DFT results

Within transition-state theory on r2SCAN+rVV10, the reaction O-H* + O-Hf(OH)3* → (O)2Hf(OH)2* + H2O (condensation; following O-H* + HfCl4 → O-HfCl3* + HCl and then O-HfCl3* + H2O → O-HfCl2(OH)* + HCl and then O-HfCl2(OH)* + H2O → O-HfCl(OH)2* + HCl and then O-HfCl(OH)2* + H2O → O-Hf(OH)3* + HCl; the grafted Hf is bonded to one O and one OH of the surface) on amorphous SiO2 with 4.1 OH per nm² (1.45 nm² cell) (remark: not checked against measurements; may be largely strain; one patch of a glass that a learned potential made; the products lie above the transition state) is found to have a log10(k/s⁻¹) at 100 °C of 7.6, a log10(k/s⁻¹) at 200 °C of 8.5, a log10(k/s⁻¹) at 300 °C of 9.1 and a log10(k/s⁻¹) at 400 °C of 9.5.

The reaction SnCl2(g) + H* → SnHCl2* (insertion in a surface bond) at a surface Si atom on H-passivated Si(001)-2×1 (2.36 nm² cell) was studied in transition-state theory on rev-vdW-DF2//r2SCAN+rVV10 (remark: not checked against measurements), where its common logarithm of the rate coefficient in s⁻¹ for reaction from the adsorbed state at T = 800 °C equals 6.0 and its common logarithm of the rate coefficient in s⁻¹ for reaction from the adsorbed state at T = 1000 °C equals 7.1.